Zr-doped polar orthorhombic (Pca2_1) HfO2 with Zr on 25% of cation sites, the dopants filling adjacent cation planes normal to the polar phase's c axis in turn, stress-free Hf24Zr8O64 supercell, lowest-barrier unconstrained polarization reversal pathway found in 32 f.u. by r²SCAN+rVV10 (remark: not checked against measurements) => switching barrier 59.1 meV per formula unit
low-density amorphous InGaZnO4 (4.75 g/cm³), Ga atom (bonded to 4 O at 1.80 to 1.90 Å), defect-free quenched configuration #2 by r²SCAN with semicore states (remark: such values missed their lab check; a learned potential made the glass) => quadrupole coupling C_Q of ⁷¹Ga 22.0 MHz
hafnia in Pca21, point defect Si_Hf, charge -1, spin 1/2, about C1 symmetry, nucleus: O with 1 Si at 1.68 Å and 2 Hf at 2.17 to 2.22 Å, 1.68 Å from the atom with the most spin by r²SCAN on HSE06 geometries (remark: the electron may be partly the host's own; in a test radical the isotropic part was over 25% off the all-electron value) => isotropic ¹⁷O hyperfine coupling a -69.5 MHz, axial ¹⁷O hyperfine coupling b (A∥ = a + 2b) -10.5 MHz
HCHO adsorbed on Si-terminated ZrSi2(021) (axes c < a < b) by optB88-vdW//rev-vdW-DF2 (remark: the same calculation in rev-vdW-DF2 missed its lab check on binding energies) => harmonic free energy of adsorption at 10 Pa (200 °C) -0.62 eV, harmonic free energy of adsorption at 10 Pa (300 °C) -0.36 eV, harmonic free energy of adsorption at 10 Pa (400 °C) -0.11 eV
quartz (silica) in P3221, P_Si–Zr_Si, q = +1 by r2SCAN (remark: such values missed their lab check) => initial-state O 1s binding-energy shift from the perfect crystal (one atom 3.0 Å from the defect's centre) 1.16 eV, initial-state O 1s binding-energy shift from the perfect crystal (one atom 3.1 Å from the defect's centre) 0.52 eV, initial-state Si 2p binding-energy shift from the perfect crystal (one atom 3.4 Å from the defect's centre) 1.36 eV, initial-state Si 2p binding-energy shift from the perfect crystal (one atom 3.6 Å from the defect's centre) 0.52 eV, initial-state Si 2p binding-energy shift from the perfect crystal (one atom 3.8 Å from the defect's centre) 1.25 eV, initial-state Si 2p binding-energy shift from the perfect crystal (one atom 4.1 Å from the defect's centre) 0.45 eV
hydrogenated amorphous silicon carbonitride (SiCN:H) with 21% H (modelled as Si46N32C26H28), one Xe atom, at one cell's bottleneck, in a ring of 11 Si, 5 C and 6 N atoms, centred 1.83 Å from the nearest atom of the undisturbed glass, closest contact Xe to H 2.49 Å by rev-vdW-DF2 on r²SCAN+rVV10 geometries (remark: not checked against measurements; the glass is a bond-switching model; counted from a lower form of the glass) => barrier to diffusion (highest point of the easiest path through the glass, relative to the lowest site) 1.77 eV
2×1 reconstruction of the clean Ge(001) surface, reaction SiH4(g) → SiH3* + H* (dissociative adsorption) at neighbouring atoms of two dimers in one row (bare Ge and bare Ge), cell cross-section 2.56 nm² parallel to the surface by r²SCAN+rVV10 (remark: not checked against measurements) => adsorption energy before reaction (negative if bound) -0.37 eV, reaction energy (from the separated reactants to the product) -1.32 eV
amorphous oxide of In and Zn in the atomic ratio 1:3, Zn atom (neighbours O at 1.95, 1.98, 2.01 and 2.34 Å; nearest metal Zn at 2.79 Å; 2.11 Å from the defect) at an O vacancy (charge +1; the missing O was bonded to 1 In and 3 Zn; nearest metals In at 1.9 Å, Zn at 2.0 Å, Zn at 2.1 Å, Zn at 2.3 Å and Zn at 3.4 Å) by r2SCAN (remark: a learned potential made the glass; it may ionize in a larger cell; this form is never the stable one in HSE06) => net s spin on the atom (in its PAW sphere) 0.009 electrons, net p spin on the atom (in its PAW sphere) 0.008 electrons, net d spin on the atom (in its PAW sphere) 0.004 electrons
amorphous oxide with a metal composition of In:Ga:Zn = 2:1:2, O atom (bonded to 1 In, 1 Ga and 2 Zn; 3.64 Å from the defect) at interstitial H (charge -1; as H on metal; nearest metals Ga at 1.7 Å, Ga at 1.8 Å, In at 2.7 Å, Zn at 3.0 Å and Ga at 3.3 Å) by r2SCAN (remark: not checked against measurements; a learned potential made the glass; usually not the lowest form at this charge; without the cell's charged background, about 0.2 eV higher per unit of positive charge; with the core hole its sign may differ) => initial-state O 1s binding-energy shift (relative to its element's mean in the defect-free film) 0.14 eV, initial-state O 1s binding-energy shift (relative to the same atom without the defect) 0.12 eV
ilmenite phase of NdInO3, unstressed by HSE06 on r²SCAN+rVV10 geometries (remark: not checked against measurements; the ilmenite-type cell's phonons weren't tested) => energy relative to the perovskite phase 331.4 meV per formula unit
c-Ge (Fd-3m) at a substitutional Ga doping level of 2.0×10²⁰ cm⁻³ (atomic fraction 0.463%), neutral dopants arranged periodically, fixed undoped r2SCAN cell, without spin-orbit interaction, Ec evaluated at L by r2SCAN (remark: not checked against measurements; the band edge that is followed isn't the host's outermost in this method) => calculated band gap of the undoped host 0.448 eV
HF-assisted Si(NH2)2F-NHSiH3 + H2O reaction (aqueous Si–N cleavage, silicon nitride cluster model), extra explicit waters: 3, etchant: 1 M, mechanism: associative by PBE0-D3(BJ)/SMD//B3LYP-D4 (remark: this method missed its lab check; ωB97M-V's Si-N barriers are far below those from measured etch rates) => Gibbs energy barrier at 25 °C (largest rise from the reactants or any minimum reached first) 32.4 kJ/mol, log10 of the Eyring rate per bond in s⁻¹ (25 °C, 1 mol/L of etchant) 7.1
rutile-structured TiO2 with Ti-site co-substitution of 2 Y and 1 Mo per 8-f.u. supercell, most stable configuration found, fully relaxed cell, orthorhombic Imm2, parent rutile axes with a ≤ b by r²SCAN+rVV10 (remark: not checked against measurements; the cell is polar, so this may be a frozen ferroelectric's response; undoped rutile TiO2 comes out much too soft; includes local shifts around the defects) => ionic polarization from formal charges 16.0 μC/cm²
initially bare Al(110), after adsorbing 4.4 O per nm², reaction 1/2 O2(g) → O(surface), 0.90 nm² cell by RPBE//r²SCAN+rVV10 (remark: r2SCAN+rVV10 missed its lab check; a rebuilt layer, which a real surface needn't reach) => mean reaction energy (from zero up to this coverage) -3.94 eV, mean reaction energy (from 2.2 per nm² up to this coverage) -4.21 eV
aqueous conversion of [Hf(C4H4O6)(H2O)6]²⁺ (square antiprismatic, singlet, ligand bound by 1 alcohol O and 1 carboxyl O, protonated at alcohol O and carboxyl O) to [Hf(C4H4O6)(H2O)5]²⁺ (dodecahedral, singlet, ligand bound by 1 alcohol OH and 2 carboxyl O, protonated at alcohol O and coordinated alcohol O), balanced by liquid water; ligand, in any protonation state: L-tartrate by ωB97M-V/SMD//B3LYP-D4 with 12 explicit outer waters and a learned potential's vibrations (remark: not checked against measurements; unsure by about 10 kJ/mol) => standard Gibbs energy change at 25 °C 10.0 kJ/mol
the reaction CCC(C)O* → CCO* + C2* on Ru(10-11) by rev-vdW-DF2 (remark: this method missed its lab check) => activation barrier from the adsorbed reactant 0.67 eV